First-principles data

Li$_{2}$TaOsSe$_{6}$ in R3, No. 146 by MACE-MPA-0 (machine-learned potential) => heat of formation -0.46 eV atom⁻¹
TiSn$_{2}$PtS$_{8}$ in P2/m, No. 10 by PBE+D3(BJ) => heat of formation -0.71 eV atom⁻¹
Zn6S4TeSe in R3 by PBE+D3 => heat of formation -0.71 eV atom⁻¹
La$_{2}$Pb in P6$_{3}$/mmc, No. 194 by DFT-r2SCAN => heat of formation -0.61 eV atom⁻¹
ZrGeSi$_{4}$N$_{8}$ in F$\bar{4}$3m, No. 216 by revPBE (remark: doubtful: it includes the strain energy of another functional's geometry) => heat of formation -0.74 eV atom⁻¹
ordered In$_{0.5}$Ga$_{0.5}$Sb in P3m1, No. 156 by PET-OMat-S (machine-learned potential) => heat of formation -0.10 eV atom⁻¹
TaSbO5 in I4mm by DFT-PBE => heat of formation -1.70 eV atom⁻¹
Hg$_{3}$S$_{2}$Te in P3m1, No. 156 by DFT (LDA) => heat of formation -0.29 eV atom⁻¹